| Formula | Case | Method | Remark | Result |
|---|---|---|---|---|
| gaseous CrOF | name: fluorooxochromium | G0W0@ωB97X-D3(BJ)//ωB97X-D3(BJ) | not checked against measurements | binding energy of occupied level 13 (counted from the highest, with levels of like energy grouped) 28.2 eV; binding energy of occupied level 14 (counted from the highest, with levels of like energy grouped) 29.0 eV; binding energy of occupied level 15 (counted from the highest, with levels of like energy grouped) 35.5 eV |
| gaseous Al(acac)2 | name: bis(acetylacetonato)aluminium | G0W0@ωB97X-D3(BJ)//ωB97X-D3(BJ) | not checked against measurements | binding energy of occupied level 13 (counted from the highest, with levels of like energy grouped) 12.8 eV; binding energy of occupied level 14 (counted from the highest, with levels of like energy grouped) 13.1 eV; binding energy of occupied level 15 (counted from the highest, with levels of like energy grouped) 13.3 eV; binding energy of occupied level 16 (counted from the highest, with levels of like energy grouped) 13.4 eV; binding energy of occupied level 17 (counted from the highest, with levels of like energy grouped) 13.5 eV; binding energy of occupied level 18 (counted from the highest, with levels of like energy grouped) 13.5 eV |
| gaseous TiCl(OEt) | name: chloro(ethoxo)titanium | G0W0@ωB97X-D3(BJ)//ωB97X-D3(BJ) | not checked against measurements | binding energy of occupied level 13 (counted from the highest, with levels of like energy grouped) 23.6 eV; binding energy of occupied level 14 (counted from the highest, with levels of like energy grouped) 24.1 eV; binding energy of occupied level 15 (counted from the highest, with levels of like energy grouped) 30.4 eV |
| gaseous Si(iPr)F3 | name: trifluoro(isopropyl)silane | G0W0@ωB97X-D3(BJ)//ωB97X-D3(BJ) | - | binding energy of occupied level 13 (counted from the highest, with levels of like energy grouped) 19.6 eV |
| gaseous MoF3Cl2 | name: dichlorotrifluoromolybdenum | G0W0@ωB97X-D3(BJ)//ωB97X-D3(BJ) | not checked against measurements | binding energy of occupied level 13 (counted from the highest, with levels of like energy grouped) 16.4 eV; binding energy of occupied level 14 (counted from the highest, with levels of like energy grouped) 16.8 eV; binding energy of occupied level 15 (counted from the highest, with levels of like energy grouped) 17.0 eV; binding energy of occupied level 16 (counted from the highest, with levels of like energy grouped) 17.7 eV; binding energy of occupied level 17 (counted from the highest, with levels of like energy grouped) 17.8 eV; binding energy of occupied level 18 (counted from the highest, with levels of like energy grouped) 18.4 eV |
| gaseous AlCl(NEtMe) | name: chloro(ethylmethylamido)aluminium | G0W0@ωB97X-D3(BJ)//ωB97X-D3(BJ) | not checked against measurements | binding energy of occupied level 13 (counted from the highest, with levels of like energy grouped) 14.7 eV; binding energy of occupied level 14 (counted from the highest, with levels of like energy grouped) 15.8 eV; binding energy of occupied level 15 (counted from the highest, with levels of like energy grouped) 16.2 eV; binding energy of occupied level 16 (counted from the highest, with levels of like energy grouped) 19.9 eV; binding energy of occupied level 17 (counted from the highest, with levels of like energy grouped) 21.6 eV; binding energy of occupied level 18 (counted from the highest, with levels of like energy grouped) 24.2 eV |
| gaseous PtCl3 | name: platinum trichloride | G0W0@ωB97X-D3(BJ)//ωB97X-D3(BJ) | not checked against measurements | binding energy of occupied level 13 (counted from the highest, with levels of like energy grouped) 13.5 eV; binding energy of occupied level 14 (counted from the highest, with levels of like energy grouped) 14.6 eV; binding energy of occupied level 15 (counted from the highest, with levels of like energy grouped) 14.6 eV; binding energy of occupied level 16 (counted from the highest, with levels of like energy grouped) 15.0 eV; binding energy of occupied level 17 (counted from the highest, with levels of like energy grouped) 15.8 eV; binding energy of occupied level 18 (counted from the highest, with levels of like energy grouped) 25.2 eV |
| gaseous Ir(MeCp)(C2H4) | name: (ethylene)(methylcyclopentadienyl)iridium | G0W0@ωB97X-D3(BJ)//ωB97X-D3(BJ) | not checked against measurements | binding energy of occupied level 13 (counted from the highest, with levels of like energy grouped) 14.9 eV; binding energy of occupied level 14 (counted from the highest, with levels of like energy grouped) 17.1 eV; binding energy of occupied level 15 (counted from the highest, with levels of like energy grouped) 18.2 eV; binding energy of occupied level 16 (counted from the highest, with levels of like energy grouped) 18.6 eV; binding energy of occupied level 17 (counted from the highest, with levels of like energy grouped) 21.6 eV; binding energy of occupied level 18 (counted from the highest, with levels of like energy grouped) 23.1 eV |
| gaseous Ta(O)H(OiPr)2 | name: hydridodiisopropoxooxotantalum | G0W0@ωB97X-D3(BJ)//ωB97X-D3(BJ) | not checked against measurements | binding energy of occupied level 13 (counted from the highest, with levels of like energy grouped) 15.9 eV; binding energy of occupied level 14 (counted from the highest, with levels of like energy grouped) 16.7 eV; binding energy of occupied level 15 (counted from the highest, with levels of like energy grouped) 19.7 eV; binding energy of occupied level 16 (counted from the highest, with levels of like energy grouped) 19.8 eV; binding energy of occupied level 17 (counted from the highest, with levels of like energy grouped) 22.8 eV; binding energy of occupied level 18 (counted from the highest, with levels of like energy grouped) 24.7 eV |
| gaseous WOF4(AsH3) | name: (arsine)tetrafluorooxotungsten | G0W0@ωB97X-D3(BJ)//ωB97X-D3(BJ) | not checked against measurements | binding energy of occupied level 13 (counted from the highest, with levels of like energy grouped) 22.0 eV; binding energy of occupied level 14 (counted from the highest, with levels of like energy grouped) 29.4 eV; binding energy of occupied level 15 (counted from the highest, with levels of like energy grouped) 36.5 eV; binding energy of occupied level 16 (counted from the highest, with levels of like energy grouped) 37.1 eV |
| gaseous RhCp(C2Me2) | name: (2-butyne)(cyclopentadienyl)rhodium | G0W0@ωB97X-D3(BJ)//ωB97X-D3(BJ) | not checked against measurements | binding energy of occupied level 13 (counted from the highest, with levels of like energy grouped) 14.2 eV; binding energy of occupied level 14 (counted from the highest, with levels of like energy grouped) 14.4 eV; binding energy of occupied level 15 (counted from the highest, with levels of like energy grouped) 14.6 eV; binding energy of occupied level 16 (counted from the highest, with levels of like energy grouped) 15.9 eV; binding energy of occupied level 17 (counted from the highest, with levels of like energy grouped) 17.6 eV; binding energy of occupied level 18 (counted from the highest, with levels of like energy grouped) 18.0 eV |
| gaseous Nb(NtBu)H2 | name: (tert-butylimido)dihydridoniobium | G0W0@ωB97X-D3(BJ)//ωB97X-D3(BJ) | not checked against measurements | binding energy of occupied level 13 (counted from the highest, with levels of like energy grouped) 22.3 eV; binding energy of occupied level 14 (counted from the highest, with levels of like energy grouped) 22.7 eV; binding energy of occupied level 15 (counted from the highest, with levels of like energy grouped) 26.6 eV |
| gaseous IrCp(CO)(N2) | name: carbonyl(cyclopentadienyl)(dinitrogen)iridium | G0W0@ωB97X-D3(BJ)//ωB97X-D3(BJ) | not checked against measurements | binding energy of occupied level 13 (counted from the highest, with levels of like energy grouped) 16.2 eV; binding energy of occupied level 14 (counted from the highest, with levels of like energy grouped) 18.1 eV; binding energy of occupied level 15 (counted from the highest, with levels of like energy grouped) 18.4 eV; binding energy of occupied level 16 (counted from the highest, with levels of like energy grouped) 18.5 eV; binding energy of occupied level 17 (counted from the highest, with levels of like energy grouped) 18.5 eV; binding energy of occupied level 18 (counted from the highest, with levels of like energy grouped) 20.2 eV |
| gaseous Ru(PhEt)(chd) | name: (1,3-cyclohexadiene)(ethylbenzene)ruthenium | G0W0@ωB97X-D3(BJ)//ωB97X-D3(BJ) | not checked against measurements | binding energy of occupied level 13 (counted from the highest, with levels of like energy grouped) 13.4 eV; binding energy of occupied level 14 (counted from the highest, with levels of like energy grouped) 13.8 eV; binding energy of occupied level 15 (counted from the highest, with levels of like energy grouped) 14.6 eV; binding energy of occupied level 16 (counted from the highest, with levels of like energy grouped) 14.8 eV; binding energy of occupied level 17 (counted from the highest, with levels of like energy grouped) 15.1 eV; binding energy of occupied level 18 (counted from the highest, with levels of like energy grouped) 15.8 eV |
| gaseous YCl2(NHtBu) | name: (tert-butylamido)dichloroyttrium | G0W0@ωB97X-D3(BJ)//ωB97X-D3(BJ) | not checked against measurements | binding energy of occupied level 13 (counted from the highest, with levels of like energy grouped) 15.6 eV; binding energy of occupied level 14 (counted from the highest, with levels of like energy grouped) 16.2 eV; binding energy of occupied level 15 (counted from the highest, with levels of like energy grouped) 18.5 eV; binding energy of occupied level 16 (counted from the highest, with levels of like energy grouped) 22.6 eV; binding energy of occupied level 17 (counted from the highest, with levels of like energy grouped) 23.6 eV; binding energy of occupied level 18 (counted from the highest, with levels of like energy grouped) 23.9 eV |
| gaseous Ni(CO)2(N2) | name: dicarbonyl(dinitrogen)nickel | G0W0@ωB97X-D3(BJ)//ωB97X-D3(BJ) | not checked against measurements | binding energy of occupied level 13 (counted from the highest, with levels of like energy grouped) 34.8 eV; binding energy of occupied level 14 (counted from the highest, with levels of like energy grouped) 35.1 eV |